Simulation summary

compound	symmetry	case	method	remark	result
BN (boron nitride)	-	N PKA, hexagonal BN structure, bonded to 3 B, 192-atom cell at 0 K, at r2SCAN+rVV10's lattice, kicked along [1 -0.27 -0.73 -0.74], 64° from pointing at a bonded neighbour, on a line that passes 0.7 Å from the B atom 4.0 Å ahead, one trajectory after a recoil of 29.7 eV	RPBE on r²SCAN geometries	not checked against measurements	stored defect energy after relaxation 8.89 eV
SiO$_2$ (silicon dioxide)	-	Si PKA, α-quartz structure, bonded to 4 O, 180-atom cell at 0 K, kicked about 3° off [0001], 42° from pointing at a bonded neighbour, on a line that passes 0.9 Å from the O atom 4.3 Å ahead	r²SCAN molecular dynamics	not checked against measurements	stored energy E$_{stored}$ of the relaxed displacement damage from a primary knock-on atom of 46.9 eV 17.69 eV; stored energy E$_{stored}$ of the relaxed displacement damage from a primary knock-on atom of 51.4 eV 18.76 eV
InGaZnO$_4$ (indium gallium zinc oxide)	-	O PKA, layered, Ga/Zn-ordered structure, axes b < a < c, bonded to 3 In and 1 Zn, 182-atom cell at 0 K, kicked along [0.04 1 0.49], 31° from pointing at a bonded neighbour, on a line that passes 1.1 Å from the O atom 2.6 Å ahead, one trajectory after a recoil of 20.6 eV	PBEsol on r²SCAN geometries	not checked against measurements	stored defect energy after relaxation 5.50 eV
Si$_2$N$_2$O (disilicon dinitride oxide)	-	Si PKA, sinoite structure, axes c < b < a, bonded to 3 N and 1 O, 200-atom cell at 0 K, kicked along [-1 -0.34 0.94], 36° from pointing at a bonded neighbour, on a line that passes 0.9 Å from the N atom 3.8 Å ahead, one trajectory after a recoil of 32.6 eV	PBEsol on r²SCAN geometries	not checked against measurements; run without spin, though a magnetic state lies lower	stored defect energy after relaxation 14.61 eV
GaP (gallium(III) phosphide)	F-43m	P PKA, bonded to 4 Ga, 144-atom cell at 0 K, kicked about 3° off [111], 68° from pointing at a bonded neighbour, on a line that passes 2.0 Å from the Ga atom 4.0 Å ahead	r²SCAN molecular dynamics	not checked against measurements	stored energy E$_{stored}$ of the relaxed displacement damage from a primary knock-on atom of 11.9 eV 3.68 eV; stored energy E$_{stored}$ of the relaxed displacement damage from a primary knock-on atom of 13.1 eV 3.68 eV; stored energy E$_{stored}$ of the relaxed displacement damage from a primary knock-on atom of 14.3 eV 7.45 eV
GaN (gallium(III) nitride)	P6$_3$mc	N PKA, wurtzite structure, bonded to 4 Ga, 192-atom cell at 0 K, kicked along [-1 0.57 0.43 0.55], 33° from pointing at a bonded neighbour, on a line that passes 1.1 Å from the Ga atom 1.6 Å ahead, one trajectory after a recoil of 17.2 eV	PBEsol on r²SCAN geometries	not checked against measurements	stored defect energy after relaxation 7.41 eV